Crystal	Case	Functional	Remark	Result
Si dangling bond (backed by three Si) with P in place of the Si near the interface of nitrided SiO2 on Si(001)	1.4 Å into the Si from interface 1	r²SCAN	one site in one model; shallow levels aren't counted	stable charge across the gap of Si 0.00 e
clean iridium (111) surface	ordered monolayer of the sulfonic acid C6H6O3S (R-SO3H → RSO3* + ½ H2, R = phenyl)	r²SCAN+rVV10 on rev-vdW-DF2 geometries	not checked against measurements; a thicker slab probably binds a little more strongly; a small difference, which magnifies errors	reaction energy per added molecule (on going from 3.93 to 4.49 per nm², negative if favourable) -1.8 eV; reaction energy per added molecule (on going from 4.49 to 5.24 per nm², negative if favourable) -2.0 eV